Calculated properties

Pb$_2$WO$_5$ (space group #15) by MACE-MPA-0 (machine-learned potential) -> K$_0$ 75 GPa
Au$_2$Ni$_3$Sn$_2$ (space group #166) by DFT-PBEsol -> K$_0$ 150 GPa
TiMo$_2$Ir (space group #216) by DFT-PBEsol -> K$_0$ 265 GPa
HgSbAs (space group P3m1) by rev-vdW-DF2 -> K$_0$ 24 GPa